{"formula": "GaNi2Sc4Zn", "sg": "R-3m, #166", "xc": "HSEsol", "electronic density of states near the Fermi level (within about 0.2 eV) [states/eV per atom]": 0.511}
{"formula": "GeInTe3", "sg": "P-31m, #162", "case": "isolated sheet, 1 ML", "xc": "HSE12", "ionisation energy [eV]": 5.85}
{"formula": "Ag6As5Ba2", "sg": "I4/mmm, #139", "xc": "DFT (r2SCAN)", "electronic density of states near the Fermi level (within about 0.4 eV) [states/eV per atom]": 0.214}
{"formula": "Ti4Mo", "sg": "I4/m", "case": "(101) surface, 8.7 Å film", "xc": "DFT (r2SCAN)", "electronic density of states near the Fermi level (within about 0.2 eV) [states/eV per atom]": 1.250}
{"formula": "Sc3Te4", "sg": "Cmmm, #65", "case": "La atom occupying a Sc lattice site (LaSc) (site 1 of 2), 1 out of 12", "xc": "DFT-PBEsol", "substitution energy E_sub [eV]": -0.16}
{"formula": "ScAsTe", "sg": "Pnma", "case": "(010) surface, 9.7 Å film", "xc": "hybrid DFT (HSE06)", "WF [eV]": 4.76}
{"formula": "GaGeLaRh2", "sg": "I4mm, #107", "case": "Sn atom occupying a Ga lattice site (SnGa), 1 out of 5", "xc": "DFT-PBEsol", "substitution energy E_sub [eV]": 0.39}
{"formula": "GaTiZnZr", "sg": "I-4m2, #119", "case": "(100)-oriented surface, 4.1 Å thin film", "xc": "vdW-DF2", "remark": "doubtful: it includes the strain energy of another functional's geometry", "surface energy [J m⁻²]": 1.22}
{"formula": "Ag2CaIn", "sg": "Fm-3m, #225", "case": "(110)-oriented surface, 9.8 Å thin film", "xc": "DFT-PBEsol", "electronic density of states near the Fermi level (within about 0.2 eV) [states/eV per atom]": 0.485}
{"formula": "AsCuGeS", "sg": "R3m, #160", "case": "(11-20)-oriented surface, 9.6 Å thin film", "xc": "DFT (r2SCAN)", "ionisation energy [eV]": 5.01}
{"formula": "Ag3Cu3P2S8", "sg": "P1, #1", "case": "Co atom occupying a Cu lattice site (CoCu) (site 2 of 3), 1 out of 6", "xc": "r2SCAN+rVV10", "remark": "doubtful: it includes the strain energy of another functional's geometry", "substitution energy E_sub [eV]": 0.36}
{"formula": "AgPt4", "case": "thin (101)-oriented layer, film thickness ~10 Å, {531}-oriented with respect to the parent cubic axes, Ni in place of the outermost Pt", "xc": "HISS", "magnetic moment per atom [μ_B/atom]": 0.35}
{"formula": "laurionite-type HIOPb", "case": "(010)-oriented surface, 10.4 Å thin film", "xc": "DFT (r2SCAN)", "calculated band gap E_g [eV]": 3.26}
{"formula": "CdH3I3S", "sg": "P1, #1", "case": "isolated sheet, 2 ML", "xc": "HSE06+D3", "calculated band gap E_g [eV]": 3.08}
{"formula": "Pb2Se5", "sg": "P1", "xc": "r2SCANh", "calculated widest DOS gap near the Fermi level E_F [eV]": 0.829, "calculated energy of the lowest unoccupied state relative to the highest occupied state [eV]": 0.829}
{"formula": "TaW7", "sg": "P-4m2", "xc": "optB88-vdW", "electronic density of states near the Fermi level (within about 0.4 eV) [states/eV per atom]": 0.523}
{"formula": "AlFeMn2", "sg": "F-43m, #216", "case": "neutral antisite Mn on the Fe sublattice (MnFe), supercell size: 32 atoms", "xc": "DFT-PBEsol", "remark": "doubtful: a reported test of magnetic order or of stability may not show what is said of it", "total magnetic moment per cell [μ_B]": 7.197, "largest local magnetic moment (spin contribution) [μ_B]": 2.266}
{"formula": "CoCu5Pt4", "sg": "P-1, #2", "case": "(100)-oriented surface, 8.5 Å thin film", "xc": "r2SCAN+rVV10", "calculated band gap E_g [eV]": 0.00}
{"formula": "HfSe8TaZr2", "sg": "P2/m, #10", "case": "S atom occupying a Se lattice site (SSe) (site 3 of 4), 1 out of 16", "xc": "DFT (r2SCAN)", "electronic density of states near the Fermi level (within about 0.4 eV) [states/eV per atom]": 0.290}
{"formula": "CrMo6N8Ti", "sg": "P-1, #2", "case": "neutral C interstitial defect (C_i), supercell size: 32 atoms", "xc": "DFT (r2SCAN)", "electronic density of states near the Fermi level (within about 0.4 eV) [states/eV per atom]": 0.348}
{"formula": "PbSe2", "sg": "I4/mcm, #140", "case": "Mn atom occupying a Pb lattice site (MnPb), 1 out of 8", "xc": "mBJ", "total magnetic moment per cell [μ_B]": 5, "largest local magnetic moment (spin contribution) [μ_B]": 4.320}
{"formula": "EuHg", "sg": "Pm-3m", "xc": "PET-OMat-S (machine-learned potential)", "ΔH_f [eV atom⁻¹]": -0.58}
{"formula": "ScZr4", "sg": "C2/m, #12", "case": "Nb atom occupying a Zr lattice site (NbZr), 1 out of 24", "xc": "hybrid DFT (HSE06)", "electronic density of states near the Fermi level (within about 0.4 eV) [states/eV per atom]": 1.138}
{"formula": "As4Ga3In", "sg": "Amm2, #38", "xc": "PET-OMat-S+D3(BJ) (machine-learned potential)", "volume per atom [A^3/atom]": 25.7}
{"formula": "Ir3Rh", "sg": "Pm-3m, #221", "xc": "r2SCAN+SOC", "electronic density of states near the Fermi level (within about 0.2 eV) [states/eV per atom]": 0.974}
{"formula": "AuBa2N", "sg": "R-3m, #166", "case": "(11-20)-oriented surface, 18.0 Å thin film", "xc": "hybrid DFT (HSE06)", "calculated minimum direct energy gap [eV]": 1.120}
{"formula": "AgCu2Ni", "sg": "R3m, #160", "xc": "DFT (LDA)", "remark": "doubtful: it includes the strain energy of another functional's geometry", "ΔH_f [eV atom⁻¹]": 0.18}
{"formula": "As2Au2BaCa", "sg": "P-3m1, #164", "case": "(11-20)-oriented surface, 11.1 Å thin film", "xc": "optB88-vdW", "calculated band gap E_g [eV]": 0.00}
{"formula": "SrYCuSeTe2", "sg": "Cmcm", "case": "Ni substituting for Cu, 1 in 6", "xc": "r2SCAN+rVV10", "substitution energy E_sub [eV]": 0.57}
{"formula": "AlAs3In5PSb2", "sg": "Pm, #6", "xc": "DFT (r2SCAN)", "volume per atom [A^3/atom]": 29.2}
{"formula": "In3Mg2Pd4", "sg": "P-3m1, #164", "case": "(11-20)-oriented surface, 9.1 Å thin film", "xc": "DFT (r2SCAN)", "WF [eV]": 4.31}
{"formula": "CsS2Yb", "sg": "P6_3/mmc, #194", "xc": "hybrid DFT (HSE06)", "electronic density of states near the Fermi level (within about 0.4 eV) [states/eV per atom]": 0.592}